Calculated properties

According to r²SCAN, cooperite (PtS) (shear strain of +1.5% between the [110] and [001] directions) has a min. optical phonon freq. at Γ (imag. as negative) of 108.0 1/cm.

According to PBEsol, Mg2Cd3SSe4 [R3m, no. 160] ((0001) biaxial strain, ε = +0.75%) (remark: doubtful) has a static k value of 9.3.

At the PET-MAD-S 1.6 (machine-learned potential) level, In2GaAlSb4 [Pmm2, no. 25] (remark: without LO-TO splitting) shows a maximum zone-center phonon frequency (no LO-TO splitting) of 313 1/cm.

According to PBEsol, MgCu2GeTe3Se [Cm, no. 8] (with the lattice vectors of MgCu2SiTe3Se) has a min. optical phonon freq. at Γ (imag. as negative) of 37.90 1/cm.

At the r²SCAN level, RbIrF6 [R-3m, no. 166] shows a ρ of 4.973 g/cm³, a mean nearest-neighbor separation of 2.021 Å, a lattice parameter along the a axis of 7.763 Å, a unit-cell parameter c of 7.516 Å and an avg. NN distance at the Rb site (12 neighbors) of 3.013 Å.

According to SCAN+rVV10, Ba2CaSe3 [P-3m1] has a calculated lowest direct bandgap of 2.659 eV.

According to SCAN, Mg7In [P-6m2] has a heat of formation of -0.08 eV/atom.

According to vdW-DF3-opt1, LaBr2 [R3m] (-1.2% biaxial strain in the (0001) plane) (remark: doubtful: the average over energy may be far from the value at the Fermi level itself, and can even change the other way) has a density of states within about 0.2 eV of the Fermi energy of 1.442 states/eV per atom.

According to SevenNet-l3i5 (machine-learned potential), Ag2CdZn3AlGaS8 [P1] has a Hill-averaged shear modulus G_H of 21.30 GPa, an isotropic Young's modulus in the Voigt–Reuss–Hill (VRH) scheme of 57.40 GPa, a maximum phonon frequency at Γ (simulation cell) of 410.9 1/cm, a Voigt-Reuss-Hill Poisson ratio ν_VRH of 0.347, a longitudinal acoustic velocity (polycrystalline average) of 4.670 km/s and a shear sound speed (polycrystalline) of 2.258 km/s.

According to PBEsol, ScB3N4 [P-43m, no. 215] has a bulk modulus K of 272 GPa.

At the revPBE0 level, Cu2SnCl6 [R-3, no. 148] shows a calculated lowest direct bandgap of 3.062 eV.

According to DD-r2SCANH, ZrGeO4 [Cmmm] has a calculated band gap E_g of 3.85 eV.

According to LDA, CuZnHgBTe4 [I-4, no. 82] has a conduction-band effective mass of 0.08 m_0.

According to PBEsol, LiMgRhH6 [F-43m, no. 216] has a bulk modulus K of 59 GPa.

At the r²SCAN level, BaPbSe3 [C2/m, no. 12] shows a heat of formation of -1.06 eV/atom.

At the LDA level, Cd2Si2PSbAs2 [C2] (remark: without LO-TO splitting) shows a maximum zone-center phonon frequency (no LO-TO splitting) of 452 1/cm.

According to r2SCAN+rVV10, eta-Mn3N2 [I4/mmm] (-1.5% biaxial strain in the (001) plane) has a V/N of 10.2 Å^3/atom.

According to r2SCAN+SOC, CoGe [P6/mmm, no. 191] has a density of states within about 0.2 eV of the Fermi energy of 0.374 states/eV per atom.

At the HSE06 level, La2OsPd [Amm2, no. 38] shows a V/N of 24.1 Å^3/atom.

According to r²SCAN, SrB2O4 [Cccm, no. 66] has a heat of formation of -2.83 eV/atom.

At the LDA level, AgSb3S6 [C2/m, no. 12] shows a V/N of 21.4 Å^3/atom.

At the PBEsol level, ordered GaAs0.875Sb0.125 [P-4m2, no. 115] (with the lattice vectors of In8As7Sb) shows a calculated band gap E_g of 0.00 eV.

According to PET-OMat-S+D3(BJ) (machine-learned potential), In7NP3As3 [R3m, no. 160] has a bulk modulus K of 63 GPa.

At the HSE06 level, ordered In0.8Al0.2Sb [I-4m2, no. 119] shows a calculated lowest direct bandgap of 0.621 eV.